According to transition-state theory on r2SCAN+rVV10, the reaction triazole → C2H2N3* + H* (by N-H scission, on the surface's metal atoms; triazole = 1,2,4-triazole) on bare (100) face of TiN (cell footprint 1.16 nm², gas pressure set to 10 Pa) (remark: this method missed its lab check on sticking probabilities; with estimated vibrations) has an activation energy of the reaction from the adsorbed state, from the local Arrhenius slope at 250 °C of 0.89 eV, a log10 of the forward prefactor in s⁻¹ at 250 °C, with the adsorbed state as the initial state of 12.9, a log10 of the rate constant from the adsorbed state in s⁻¹ at 250 °C of 4.3, a base-10 logarithm of the reverse rate coefficient in s⁻¹ at 250 °C of -2.8 and a log10 of the reactive sticking coefficient at 250 °C of -2.5.

At the transition-state theory on HSE06-D3(BJ)//r2SCAN+rVV10 level, the reaction Mo(cht)(CO)3 → Mo(cht)(CO)2* + CO (Mo(cht)(CO)3 = tricarbonyl(cycloheptatriene)molybdenum) at a full inhibitor layer of trimethoxy(propyl)silane (bound by Si(nPr)(OMe)3 + H* → SiC5H13O2* + CH4O; 2.8 per nm²), less one molecule per cell, on OH-terminated amorphous SiO2 (4.1 OH nm⁻²) (cell footprint 1.45 nm², gas pressure set to 10 Pa) (remark: not checked against measurements; from a constrained structure, not a true saddle; one patch of a glass that a learned potential made; the slab has a lower form; with estimated vibrations) shows an activation energy of the reaction from the adsorbed state, from the local Arrhenius slope at 250 °C of 1.55 eV, a log10 of the rate constant from the adsorbed state in s⁻¹ at 250 °C of -2.1, a base-10 logarithm of the reverse rate coefficient in s⁻¹ at 250 °C of 9.4 and a log10 of the reactive sticking coefficient at 250 °C of -11.5.

According to transition-state theory on rev-vdW-DF2//r2SCAN+rVV10, the reaction HfCp(NMe2)3 → C11H22HfN3* + H* (by C-H scission; HfCp(NMe2)3 = (cyclopentadienyl)tris(dimethylamido)hafnium) at a full inhibitor layer of thiophene (bound by thiophene → C4H4S*; 2.5 per nm²) on bare Ru(0001) (1.57 nm² cell, gas at 10 Pa) (remark: not checked against measurements; with estimated vibrations) has an activation energy of the reaction from the adsorbed state, from the local Arrhenius slope at 250 °C of 0.54 eV, a log10 of the rate constant from the adsorbed state in s⁻¹ at 250 °C of 3.1, a base-10 logarithm of the reverse rate coefficient in s⁻¹ at 250 °C of 12.5 and a log10 of the reactive sticking coefficient at 250 °C of -9.1.

According to transition-state theory on rev-vdW-DF2//r2SCAN+rVV10, the reaction Ru(PhEt)(Et-chd) → Ru(PhEt)* + Et-chd (Ru(PhEt)(Et-chd) = (1-ethyl-1,4-cyclohexadiene)(ethylbenzene)ruthenium) at a full inhibitor layer of acetic acid (bound by AcOH + NH2* → C2H3O2* + NH3; 4.3 per nm²), less one molecule per cell, on amorphous Si3N4 with surface densities of 4.3 NH2 and 4.3 NH per nm² (cell footprint 1.16 nm², gas pressure set to 10 Pa) (remark: not checked against measurements; crowded by its periodic images; from a constrained structure, not a true saddle; its edge-sharing tetrahedra may be unusually reactive; one patch of a glass that a learned potential made; the slab has a lower form; with estimated vibrations) has an activation energy of the reaction from the adsorbed state, from the local Arrhenius slope at 250 °C of 2.01 eV and a log10 of the rate constant from the adsorbed state in s⁻¹ at 250 °C of -3.4.

At the transition-state theory on ωB97M-V//r2SCAN+rVV10 level, the reaction [C6H5N]H* + Hf(NMe2)4 → [C6H5N]Hf(NMe2)3* + HNMe2 (Hf(NMe2)4 = tetrakis(dimethylamido)hafnium) at a full inhibitor layer of aniline (bound by aniline + OH* → C6H6N* + H2O; 4.2 per nm²) on OH-terminated amorphous HfO2 (6.7 OH nm⁻²) (cell footprint 1.19 nm², gas pressure set to 10 Pa) (remark: not checked against measurements; a higher saddle may lie on the way; an unconfirmed saddle; one patch of a glass that a learned potential made; with estimated vibrations) shows an activation energy of the reaction from the adsorbed state, from the local Arrhenius slope at 250 °C of 1.72 eV, a log10 of the rate constant from the adsorbed state in s⁻¹ at 250 °C of -7.5 and a log10 of the reactive sticking coefficient at 250 °C of -19.8.

At the transition-state theory on optB88-vdW//r2SCAN+rVV10 level, the reaction C3H9OSi* + H2 → C3H10OSi + H* at a full inhibitor layer of chlorotrimethylsilane (bound by SiMe3Cl + H* → SiC3H9* + HCl; 2.7 per nm²) on OH-terminated amorphous Al2O3 (7.2 OH nm⁻²) (cell footprint 1.11 nm², gas pressure set to 10 Pa) (remark: r2SCAN+rVV10 missed its lab check on layers' densities and losses; one patch of a glass that a learned potential made; the slab has a lower form) shows an activation energy of the reaction from the adsorbed state, from the local Arrhenius slope at 250 °C of 1.83 eV, a log10 of the rate constant from the adsorbed state in s⁻¹ at 250 °C of -6.2 and a log10 of the reactive sticking coefficient at 250 °C of -21.2.

According to transition-state theory on r2SCAN+rVV10, the reaction Mo(CO)6 → Mo(CO)5* + CO* at a full inhibitor layer of ethanol (bound by EtOH → C2H5O* + ½ H2; 6.7 per nm²), less one molecule per cell, on W(110) (clean surface) (cell footprint 1.48 nm², gas pressure set to 10 Pa) (remark: not checked against measurements; from a constrained structure, not a true saddle; the inhibitors move aside, over an unknown barrier; the reference layer relaxed to a lower form; the top may be a constrained point on the way into the layer; with estimated vibrations) has an activation energy of the reaction from the adsorbed state, from the local Arrhenius slope at 250 °C of 1.53 eV, a log10 of the forward prefactor in s⁻¹ at 250 °C, with the adsorbed state as the initial state of 10.4, a log10 of the rate constant from the adsorbed state in s⁻¹ at 250 °C of -4.4 and a log10 of the reactive sticking coefficient at 250 °C of -18.0.

At the transition-state theory on rev-vdW-DF2//r2SCAN+rVV10 level, the reaction Mo(CO)6 → Mo(CO)5* + CO* at a full inhibitor layer of 1,2,4-triazole (bound by triazole → C2H3N3*; 2.6 per nm²) on bare Mo(110) (1.54 nm² cell, gas at 10 Pa) (remark: not checked against measurements; from a constrained structure, not a true saddle; the inhibitors move aside, over an unknown barrier; the top may be a constrained point on the way into the layer; with estimated vibrations) shows an activation energy of the reaction from the adsorbed state, from the local Arrhenius slope at 250 °C of 0.17 eV, a log10 of the rate constant from the adsorbed state in s⁻¹ at 250 °C of 9.2 and a log10 of the reactive sticking coefficient at 250 °C of -3.7.

According to transition-state theory on optB88-vdW//r2SCAN+rVV10, the reaction Ru(tmm)(CO)3 → Ru(tmm)(CO)2* + CO* (Ru(tmm)(CO)3 = tricarbonyl(trimethylenemethane)ruthenium) at a full inhibitor layer of hexafluoroacetylacetone (enol) (bound by Hhfac → C5HO2F6* + ½ H2; 2.7 per nm²) on bare Cu(111) (1.48 nm² cell, gas at 10 Pa) (remark: not checked against measurements; a higher saddle may lie on the way; from a constrained structure, not a true saddle; the inhibitors move aside, over an unknown barrier; with estimated vibrations) has an activation energy of the reaction from the adsorbed state, from the local Arrhenius slope at 250 °C of 2.13 eV, a log10 of the rate constant from the adsorbed state in s⁻¹ at 250 °C of -7.5 and a log10 of forward reaction events per site per second at 250 °C, disregarding the reverse reaction of -16.9.